DFT results

1. WO2Cl2 (space group Pmc21), N at the O position, site 2a at 0 0.49 0.48: r2SCAN+rVV10 with HSE06 band edges (remark: further charges may be stable) number of singly occupied orbitals in the +3 charge state 0.00, number of singly occupied orbitals in the +2 charge state 1, number of singly occupied orbitals in the 0 charge state 1, number of singly occupied orbitals in the -1 charge state 0.00
2. half-Heusler TaCoSn, vacancy on the Co sublattice: r2SCAN with HSE06 band edges triple donor level (3+/2+) above Ev 0.21 eV, triple donor level (3+/2+) below Ec 1.32 eV, double donor level (2+/+) above Ev 0.31 eV, double donor level (2+/+) below Ec 1.21 eV, donor level (+/0) above Ev 1.51 eV, donor ionization energy (+/0) 0.02 eV